DFT results

According to PBEsol, MgHgTe₂ [Pmn2₁, No. 31] (at 2 GPa) (remark: without LO-TO splitting) has an ω_max(Γ) of 277 1/cm.
According to HSE06, TiZr₂N [Immm, No. 71] (remark: without LO-TO splitting) has an ω_max(Γ) of 634 1/cm.
According to r2SCAN, Na₂YBiTe₄ [P2/m, No. 10] (+2% biaxial strain in the (100) plane) (remark: without LO-TO splitting) has an ω_max(Γ) of 169 1/cm.
At the PBEsol level, CaH4O2BrCl [Cm] (remark: without LO-TO splitting) shows an ω_max(Γ) of 3433 1/cm.
According to PBEsol, Cd₆SSe₂Te₃ [P3m1, No. 156] (remark: without LO-TO splitting) has an ω_max(Γ) of 268 1/cm.
According to EAM (force field), Ti5Al2 [C2/m] (remark: doubtful: it relaxed to a cell whose proportions differ from the given one's by over 8%; without LO-TO splitting) has an ω_max(Γ) of 359 1/cm.
At the PBEsol level, LiZrRhSi [F4̄3m, No. 216] (remark: without LO-TO splitting) shows an ω_max(Γ) of 429 1/cm.
At the r2SCAN level, PbSe₂ (lead diselenide) [I4/mcm, No. 140] (+1.5% uniaxial strain along [100]) (remark: without LO-TO splitting) shows an ω_max(Γ) of 270 1/cm.